DFT results

We ran r2SCAN, with a core hole on Zr₅Cd₄SnB₈ (zirconium cadmium tin boride) (R3m) (element: Sn) and found that its site-averaged tin 3d5/2 XPS binding energy calculated with a core hole is 484.79 eV and its site-to-site spread in Sn 3d5/2 binding energy (max − min) is 0.00 eV.